Calculated properties

When S on Si's site next to interstitial Cl in diamond cubic Si in Fd-3m (charge 0, spin 1/2, about Cs symmetry, nucleus: S with 2 Si at 2.18 Å, part of the defect, 3.28 Å from the atom with the most spin) is calculated with HSE06 (remark: the isotropic part lacks core polarization), the ³³S Fermi contact hyperfine coupling is 21.5 MHz and the b(³³S) [A∥ = a + 2b] is 0.95 MHz.